Simulation summary

r2SCAN+rVV10 run on KYb(C2O4)2·4H2O in C2/c finished: mh at 10° to the (100) plane normal = 4.1 m_0, mh at 10° to [001] = 30 m_0
r2SCAN+rVV10 run on Bi2BrIrS4 in C2/m finished: hole effective mass along a direction 3° from [101] = 0.31 m_0, effective mass of holes in the b direction = 0.51 m_0, hole effective mass along a direction 10° from [10−1] = 1.3 m_0